Computed values

At the PBEsol level, In3GaPAs3 [Pm] (-1.2% biaxial strain in the (100) plane) shows a V/N of 25.8 A^3/atom.